crystal  symmetry  method  result
strontium zinc silicide Sr3Zn4Si4  Immm, no. 71  DFT (r2SCAN)  mean atomic volume 21 A^3/atom
Sm3CBr5  P-1, no. 2  r2SCAN+rVV10  electron effective mass at 8° from the a axis 0.81 m₀; effective electron mass along a direction 8° from [010] 3.2 m₀; electron effective mass me* at 3° from the (001) normal 12 m₀